rock-salt silver(I) bromide by r²SCAN + spin-orbit coupling (remark: The undoped crystal's own electrons and holes change the coefficient by 10 μV/K or more up to 10¹⁸ per cm³ at 900 K, and the second set's often at heavier doping and lower temperature too. Those values hang on the gap, and on giving electrons and holes the same relaxation time. r2SCAN usually makes a gap too narrow. HSE06 gives these bands a gap of 1.92 eV) => 900 K thermoelectric power (TEP) without doping -300 uV/K
gray arsenic, electron carriers by HSE06 + spin-orbit coupling => peak thermoelectric power factor per relaxation time at 300 K 6.2 ×10¹⁰ W/(m K² s), peak thermoelectric power factor per relaxation time at 600 K 27 ×10¹⁰ W/(m K² s), peak thermoelectric power factor per relaxation time at 900 K 54 ×10¹⁰ W/(m K² s)
SSeSi in Ima2, at 600 K by r²SCAN+rVV10 => κ_L,a 5.5 W/m·K
As₂C₃Zr₅ in R-3m by r2SCAN => plasma frequency ω_p 4.0 eV, square root of the mean-square Fermi velocity 0.49 ×10⁶ m/s, N_↑(E_F) + N_↓(E_F) 0.40 per eV per atom, λ_e-ph 0.52, electron-phonon coupling parameter for transport 0.58, phonon energy at which the cumulative transport electron-phonon coupling reaches half its total 25 meV
C₂TaTi in R-3m by PBEsol + spin-orbit coupling => plasma frequency ω_p 6.2 eV, square root of the mean-square Fermi velocity 0.72 ×10⁶ m/s, N_↑(E_F) + N_↓(E_F) 0.30 per eV per atom, λ_e-ph 0.48, electron-phonon coupling parameter for transport 0.60, phonon energy at which the cumulative transport electron-phonon coupling reaches half its total 35 meV
tetragonal nickel rhodite by r²SCAN+U (remark: has imaginary modes) => softest phonon mode frequency (negative if unstable) -83 cm^-1, frequency of the highest phonon mode 620 cm^-1
Sr2GeS4 in P21/m, holes by HSE06 + spin-orbit coupling => thermopower at 900 K for a doping level of 1e+18 cm⁻³ 685 uV/K, thermopower at 900 K for a doping level of 1e+19 cm⁻³ 487 uV/K, thermopower at 900 K for a doping level of 1e+20 cm⁻³ 291 uV/K, thermopower at 900 K for a doping level of 1e+21 cm⁻³ 114 uV/K
AsS₆Sb₃ in Pmc2₁, electron carriers by HSE06 + spin-orbit coupling => thermopower at 300 K for a doping level of 1e+18 cm⁻³ -439 uV/K, thermopower at 300 K for a doping level of 1e+19 cm⁻³ -245 uV/K, thermopower at 300 K for a doping level of 1e+20 cm⁻³ -87 uV/K, thermopower at 300 K for a doping level of 1e+21 cm⁻³ -22 uV/K
Hf₂Pd in I4/mmm by r2SCAN => ħω_ph at 50% of cumulative ρ(77 K) 11 meV
Na₄SnS₄ (sodium tetrathiostannate) in P-42₁c by r2SCAN => Sn–S nearest-neighbor distance 2.41 Å, Na–S nearest-neighbor distance 2.80 Å
BeHgTe₂ in Pmc2₁ by r²SCAN and r²SCAN+rVV10 => highest polar LO phonon frequency 479 cm^-1
FeMg₃₀O₃₂Zn in P4/mmm by r²SCAN+U => c_V(298 K) 0.868 kJ/(kg K)